CrNb$_{2}$Ru (P4/mmm, tetragonal), (110)-oriented surface, 8.7 Å thin film by LDA (VWN) (remark: doubtful: it includes the strain energy of another functional's geometry) → surface energy σ 2.97 J m-2
Ag3O4 (P21/c), (010) surface, 9.2 Å film by DFT-r2SCAN → surface energy σ 1.14 J m-2
TiCo2NiSi2 (Pmn21), (100) surface, 7.2 Å film by OFR2 (remark: doubtful: it includes the strain energy of another functional's geometry) → surface energy σ 2.40 J m-2
B$_{2}$CaCo$_{2}$N (I4/mmm, tetragonal), (100)-oriented surface, 6.9 Å thin film by r²SCAN+rVV10 → surface energy σ 2.30 J m-2